We ran hybrid DFT (HSE06) on a (010)-oriented surface of In2PAs (Pmc2_1) (21.9 Å thin film) and found that its electron affinity is 4.08 eV.